m-HfO₂, Ni replacing Hf (Ni_Hf); hybrid DFT (HSE06); minimum Ni–O interatomic distance in charge state -2 1.96 Å; Ni displacement from the ideal lattice site, charge state -2 0.24 Å; minimum Ni–O interatomic distance in charge state -3 1.93 Å; Ni displacement from the ideal lattice site, charge state -3 0.83 Å
ferroelectric LiNbO₃ [R3c], Ni interstitial defect (Niᵢ); DD-RSH-CAM; minimum Ni–O interatomic distance in charge state +4 1.92 Å; minimum Ni–O interatomic distance in charge state +3 2.00 Å; minimum Ni–O interatomic distance in charge state +2 2.05 Å; minimum Ni–O interatomic distance in charge state +1 2.03 Å